DFT results

InGeSb (R-3m) by HSE -> average volume per atom 31.1 A^3/atom